According to r2SCAN meta-GGA, AlIn3La3Ge2 in P-62m, #189 has a volume of 25 Å³ per atom. According to r2SCAN+U+rVV10, MnPb2KBr8 in P2/m, #10 has a volume of 33 Å³ per atom. At the r2SCAN meta-GGA level, LiHfCO7P in Pmn21, #31 shows a volume of 17 Å³ per atom. At the r2SCAN meta-GGA level, CuRu5Nb6 in Immm, #71 shows a volume of 16 Å³ per atom. According to r2SCAN+rVV10, C26H30N4O9 in C2 has a volume of 9 Å³ per atom. According to r2SCAN meta-GGA, Sn4PdIr3 in P2/m, #10 has a volume of 20 Å³ per atom. At the r2SCAN meta-GGA level, Pt2PdAgO6 in Cmmm, #65 shows a volume of 12 Å³ per atom. At the r2SCAN meta-GGA level, Ca2ZrPt3Ge4 in P-4m2 shows a volume of 20 Å³ per atom.